compound, space group, functional, R(450 nm) [%], R(550 nm) [%], R(633 nm) [%], R(650 nm) [%]
TiPd₅Cu₂, "I4/mmm, #139", r2SCAN meta-GGA, 68, 69, 67, 67